Simulation summary

With HSE06 on r2SCAN+rVV10 geometries, we obtain for γ-InSe (R3m) with 6.25 at.% of the Se sublattice occupied by P (1.1×10^21 cm^-3) (bulk layered crystal, periodic array of neutral dopants, site beside 3 In (in its layer's lower half, along z), at the undoped r2SCAN+rVV10 lattice, site symmetry 3m, no spin-orbit coupling) (remark: not checked against measurements; another form is close in energy, and other methods may prefer it) a Ē(P p, VB) − E_VBM of -1.23 eV, a bottom of the P p level in the valence band (above the valence band edge) of -1.30 eV, a highest energy of the P p-derived level in the valence band, above the VBM of -1.04 eV, a filling of the valence-band P p level of 100 % and a share on P of the P p level in the valence band of 31 %.